Simulation summary

We ran HSE06 on r²SCAN geometries on a Ga atom (bonded to 4 O; 3.71 Å from the defect) at interstitial H (charge -1; as H on metal; nearest metals In at 1.7 Å, Ga at 3.1 Å, Ga at 3.5 Å, Zn at 3.7 Å and Ga at 3.7 Å) in low-density a-InGaZnO₄ (ρ = 5.24 g/cm³) (remark: such values missed their lab check; a learned potential made the glass; usually not the lowest form at this charge; the sign means little, as η is near 1) and found that its quadrupole interaction constant C_Q of the ⁷¹Ga nucleus is 29.9 MHz.